At the RPBE on rescaled r2SCAN geometries level, a free-standing (110) slab, 0.43 nm thick, of molybdenum silicide Mo₃Si [Pm3̄n] (atomic layers: 5, termination: Si on both faces) (remark: not checked against measurements) shows an excess energy over the bulk crystal (0 K, surplus atoms referred to diamond Si) of 0.590 eV/atom and an excess energy per nominal surface area (0 K, surplus atoms referred to diamond Si) of 1.38 J/m². At the ωB97M-V//ωB97X-D3(BJ) level, the gas-phase dissociation AlMeI2⁻ → AlI2 + CH3⁻ (remark: not checked against measurements) shows a dissociation energy at 0 K of 4.55 eV. At the r2SCAN+rVV10 level, one H2O molecule in glassy HfSiO₄ (at rest in the lowest-energy site of one cell, centered 2.01 Å from the nearest atom of the pristine glass, shortest contact H–O 1.41 Å) (remark: a learned potential made the glass; bonds of the glass change; for the intact gas, which may also react with the glass) shows a harmonic wavenumber of the guest with the glass held still (7th highest mode) of 450 cm-1, a harmonic wavenumber of the guest with the glass held still (8th highest mode) of 350 cm-1 and a harmonic wavenumber of the guest with the glass held still (9th highest mode) of 200 cm-1. At the r2SCAN+rVV10 level, SiH₄ adsorbed on F-terminated Si(111), with one F on each top Si atom (molecular adsorption, coverage 0.87 nm⁻²) (remark: not checked against measurements; an idealized termination) shows an adsorption energy (negative if bound) of -0.13 eV.